DFT results

Within DFT (PBE), Mo4IrPt2Ag intermetallic in Pmm2 is found to have an average volume per atom of 15.5 Å³/atom.
ordered W0.25Mo0.75Te2 in Imm2 ((010) plane strained biaxially by -1%) was studied in DFT-LDA, where its orientationally averaged effective hole mass (harmonic average) equals 0.667 m0.
hexagonal close-packed elemental magnesium (pressure: 6 GPa) was studied in PW91 (remark: doubtful), where its electronic DOS in a window of about ±0.2 eV centered on the Fermi energy equals 0.339 states/eV per atom.
Ge5Si9 in R3m (+0.75% [0001] uniaxial strain) was studied in DFT-LDA, where its average volume per atom equals 20.9 Å³/atom.